Simulation summary

Q: What does r²SCAN give for Co on a Si site at the Σ5 (210)[001] symmetric tilt grain boundary of CaF2-type NiSi2 (most stable site, one solute atom per 1.30 nm²)?
A: The distance between the cobalt solute and its closest silicon neighbor is 2.29 Å, the distance between the cobalt solute and its closest nickel neighbor is 2.47 Å, the Bader charge of solute Co is -0.28 e, the Hirshfeld magnetic moment of the cobalt solute is 0.00 μB and the cobalt solute atomic volume from Voronoi analysis is 12.6 Å^3.